Calculated properties

With DFT (PBEsol), we obtain for La4Y2Sn3N2 (Imm2) a ΔE_mix vs. I4/mmm La₆Sn₃N₂ and I4/mmm Y₆Sn₃N₂ of 32.08 meV per atom.